DFT results

Pd3Te2(010) [Cmcm] on PdTe(10-10) [P63/mmc] by r2SCAN+rVV10 -> work of separation 1.06 J/m², minimum atom–atom distance between film and substrate 2.60 Å, Φ(film) − Φ(substrate) -0.25 eV
Ir2P(110) [Fm-3m] on Ag2GeO3(001) [P212121] by r2SCAN+rVV10 (remark: this method failed a lab check: work of separation) -> work of separation 2.04 J/m²
Bi2GeTe4(0001) [R-3m] on MgF2(110) [P42/mnm] by r2SCAN+rVV10 -> work of separation 0.22 J/m², minimum atom–atom distance between film and substrate 2.97 Å, dipole-induced potential shift at the interface -0.23 eV
interface between Ni(001) and ZrO2-terminated BaZrO3(001) by r2SCAN+rVV10 (remark: this method failed a lab check: a work of adhesion's change between two substrates) -> work of separation 1.54 J/m², interfacial work of adhesion (bounded above by 2γ of the metal) 1.54 J/m², wetting angle θ 118 degrees
Cmcm BaPd(010) on I-42m NiSi3P4(101) by r2SCAN+rVV10 (remark: this method failed a lab check: work of separation) -> work of separation 1.74 J/m²
LaAlO3(0001) [R-3c] on Li2O(111) [Fm-3m] by r2SCAN+rVV10 -> work of separation 0.83 J/m², minimum atom–atom distance between film and substrate 1.85 Å, dipole-induced potential shift at the interface 0.62 eV
P-62m TaN(10-11) on I41/a NbO2(100) by r2SCAN+rVV10 (remark: this method failed a lab check: work of separation) -> work of separation 2.02 J/m²
Na(110) on Ta-ended Ta2N(10−11) (ε-Fe2N structure) by r2SCAN+rVV10 -> work of separation 1.57 J/m², interfacial work of adhesion (bounded above by 2γ of the metal) 0.53 J/m², wetting angle θ 0 degrees, equilibrium interface separation d_eq 2.09 Å